rev-vdW-DF2 gives MoCl5 adsorbed on bare Pd(111) (coverage 0.95 per nm², intact) a minimum Mo-Pd distance between adsorbate Mo and surface Pd of 2.66 Å.